First-principles data

r2SCAN+rVV10 predicts that the reaction Si2H5* + H* → SiH2* + SiH4(g) (elimination from an adsorbed fragment; the group's SiH3 leaves with the other site's H) at two bonded surface atoms (Ge-Si2H5 and Ge-H) on otherwise H-covered Ge(110) (1.36 nm² cell) has a R(Si-H) in the transition-state geometry, new bond of 1.63 angstrom, a TS bond length of the Si–Si bond that is cleaved of 2.69 angstrom, a transition-state interatomic distance of the Ge–H bond broken in the reaction of 2.11 angstrom and a lower bound on the size of the imaginary frequency along the reaction coordinate at the TS of 735 cm-1.